Pb₃SnTe₄ in Pm3̄m was studied in r2SCAN+rVV10 (remark: doubtful: the gap is so narrow that the bands may be inverted), where its average electron effective mass equals 0.09 m0. Pt3ZnSO5 in Pm was studied in WC, where its average electron effective mass equals 0.59 m0.